When Mg on Zr's site next to N on O's site in monoclinic ZrO2 in P21/c (in its lowest form at each charge) is calculated with r2SCAN (remark: not checked against measurements), the minimum principal component of the elastic dipole tensor, charge state +1, Fermi level at the valence band maximum (positive for expansion) is -2.7 eV, the median eigenvalue of P_ij for q = +1 and E_F = E_v (positive = lattice expansion) is 3.7 eV and the highest elastic dipole principal value for the defect with charge +1, Fermi level at the top of the valence band (expansion positive) is 8.9 eV.
We ran HSE06 on a Ga–vacancy defect pair (Ga_Si–Va_C) in 4H-SiC (global-minimum configuration found for each charge state) (remark: not checked against measurements) and found that its lowest principal elastic dipole moment at charge 0 (positive sign: defect expands the lattice) is -3.3 eV, its median of the three elastic dipole tensor eigenvalues for the defect with charge 0 (positive when the crystal tends to expand) is -1.4 eV and its largest eigenvalue of the defect force-dipole tensor at charge 0 (positive when the defect expands the lattice) is 13.0 eV.
When an O–Ti defect pair (O_N–Ti_Al) in AlN (global-minimum configuration found for each charge state) is calculated with r2SCAN (remark: not checked against measurements), the lowest principal elastic dipole moment at charge 0 (positive sign: defect expands the lattice) is 1.9 eV, the median of the three elastic dipole tensor eigenvalues for the defect with charge 0 (positive when the crystal tends to expand) is 8.1 eV and the largest eigenvalue of the defect force-dipole tensor at charge 0 (positive when the defect expands the lattice) is 11.4 eV.
We ran HSE06 on a Cd–Mn defect pair (Cd_Ga–Mn_Ga) in GaN (global-minimum configuration found for each charge state) (remark: not checked against measurements) and found that its minimum principal component of the elastic dipole tensor, charge state +1, Fermi level at the valence band maximum (positive for expansion) is 6.6 eV, its median eigenvalue of P_ij for q = +1 and E_F = E_v (positive = lattice expansion) is 9.1 eV and its highest elastic dipole principal value for the defect with charge +1, Fermi level at the top of the valence band (expansion positive) is 9.2 eV.
When Si on Hf's site next to Ti on Hf's site in HfSiO4 in I41/amd (in its lowest form at each charge) is calculated with HSE06 (remark: not checked against measurements), the lowest principal elastic dipole moment at charge 0 (positive sign: defect expands the lattice) is -29.9 eV, the median of the three elastic dipole tensor eigenvalues for the defect with charge 0 (positive when the crystal tends to expand) is -22.8 eV and the largest eigenvalue of the defect force-dipole tensor at charge 0 (positive when the defect expands the lattice) is -4.0 eV.
We ran DD-r²SCAN on Al on Si's site next to Al on Si's site in alpha-quartz SiO2 in P3221 (in its lowest form at each charge) (remark: the supercell may bias an open shell's anisotropy; not checked against measurements) and found that its minimum principal component of the elastic dipole tensor, charge state +1, Fermi level at the valence band maximum (positive for expansion) is -10.3 eV, its median eigenvalue of P_ij for q = +1 and E_F = E_v (positive = lattice expansion) is 6.6 eV and its highest elastic dipole principal value for the defect with charge +1, Fermi level at the top of the valence band (expansion positive) is 13.5 eV.
We ran DD-r²SCAN on a C–C defect pair (C_Si–C_Si) in β-Si3N4 in P6_3/m, no. 176 (global-minimum configuration found for each charge state) (remark: the pair may not be bound; not checked against measurements) and found that its lowest principal elastic dipole moment at charge 0 (positive sign: defect expands the lattice) is -24.7 eV, its median of the three elastic dipole tensor eigenvalues for the defect with charge 0 (positive when the crystal tends to expand) is -16.8 eV and its largest eigenvalue of the defect force-dipole tensor at charge 0 (positive when the defect expands the lattice) is -8.1 eV.
We ran r2SCAN on a Zn–Zr defect pair (Zn_Ga–Zr_Ga) in β-Ga2O3 (global-minimum configuration found for each charge state) (remark: the supercell may bias an open shell's anisotropy; not checked against measurements) and found that its minimum principal component of the elastic dipole tensor, charge state +1, Fermi level at the valence band maximum (positive for expansion) is 9.1 eV, its median eigenvalue of P_ij for q = +1 and E_F = E_v (positive = lattice expansion) is 13.2 eV and its highest elastic dipole principal value for the defect with charge +1, Fermi level at the top of the valence band (expansion positive) is 14.9 eV.
When an Os-for-Al substitution in sapphire (Al2O3) (global-minimum configuration found for each charge state) is calculated with r2SCAN (remark: the supercell may bias an open shell's anisotropy; not checked against measurements), the minimum principal component of the elastic dipole tensor, charge state +1, Fermi level at the valence band maximum (positive for expansion) is 7.9 eV, the median eigenvalue of P_ij for q = +1 and E_F = E_v (positive = lattice expansion) is 10.6 eV and the highest elastic dipole principal value for the defect with charge +1, Fermi level at the top of the valence band (expansion positive) is 17.0 eV.
We ran r2SCAN on a Sc-for-Al substitution in rhombohedral LaAlO3 (global-minimum configuration found for each charge state) (remark: rough, as the host's stress is far from linear; not checked against measurements) and found that its lowest principal elastic dipole moment at charge 0 (positive sign: defect expands the lattice) is 14.3 eV, its median of the three elastic dipole tensor eigenvalues for the defect with charge 0 (positive when the crystal tends to expand) is 16.4 eV and its largest eigenvalue of the defect force-dipole tensor at charge 0 (positive when the defect expands the lattice) is 16.4 eV.
When a Br interstitial in A-type La2O3 (at the energy minimum of the migration path) is calculated with HSE06 (remark: not checked against measurements), the minimum principal component of the elastic dipole tensor, charge state +1, Fermi level at the valence band maximum (positive for expansion) is 22.9 eV, the median eigenvalue of P_ij for q = +1 and E_F = E_v (positive = lattice expansion) is 25.9 eV and the highest elastic dipole principal value for the defect with charge +1, Fermi level at the top of the valence band (expansion positive) is 31.4 eV.
We ran PBEsol on a Hf interstitial in zircon (ZrSiO4) (at the energy minimum of the migration path) (remark: not checked against measurements) and found that its minimum principal component of the elastic dipole tensor, charge state +4, Fermi level at the valence band maximum (positive for expansion) is 14.3 eV, its median eigenvalue of P_ij for q = +4 and E_F = E_v (positive = lattice expansion) is 25.7 eV and its highest elastic dipole principal value for the defect with charge +4, Fermi level at the top of the valence band (expansion positive) is 35.2 eV.
We ran r2SCAN on a S–Ta defect pair (S_O–Ta_Hf) in m-HfO2 (global-minimum configuration found for each charge state) (remark: not checked against measurements) and found that its minimum principal component of the elastic dipole tensor, charge state +1, Fermi level at the valence band maximum (positive for expansion) is -6.1 eV, its median eigenvalue of P_ij for q = +1 and E_F = E_v (positive = lattice expansion) is 2.2 eV and its highest elastic dipole principal value for the defect with charge +1, Fermi level at the top of the valence band (expansion positive) is 17.9 eV.
We ran DD-r²SCAN on a Cu–In defect pair (Cu_Zn–In_Zn) in ZnO (global-minimum configuration found for each charge state) (remark: not checked against measurements) and found that its minimum principal component of the elastic dipole tensor, charge state +1, Fermi level at the valence band maximum (positive for expansion) is 5.4 eV, its median eigenvalue of P_ij for q = +1 and E_F = E_v (positive = lattice expansion) is 8.0 eV and its highest elastic dipole principal value for the defect with charge +1, Fermi level at the top of the valence band (expansion positive) is 10.5 eV.
When a Sb-for-Y substitution in cubic Y2O3 (global-minimum configuration found for each charge state) is calculated with HSE06 (remark: not checked against measurements), the lowest principal elastic dipole moment at charge 0 (positive sign: defect expands the lattice) is 2.2 eV, the median of the three elastic dipole tensor eigenvalues for the defect with charge 0 (positive when the crystal tends to expand) is 2.2 eV and the largest eigenvalue of the defect force-dipole tensor at charge 0 (positive when the defect expands the lattice) is 2.5 eV.
We ran HSE06 on Sb on Ge's site next to a vacancy of Ge in diamond-cubic Ge in Fd-3m (in its lowest form at each charge) and found that its lowest principal elastic dipole moment at charge 0 (positive sign: defect expands the lattice) is -13.3 eV, its median of the three elastic dipole tensor eigenvalues for the defect with charge 0 (positive when the crystal tends to expand) is -2.1 eV and its largest eigenvalue of the defect force-dipole tensor at charge 0 (positive when the defect expands the lattice) is 2.7 eV.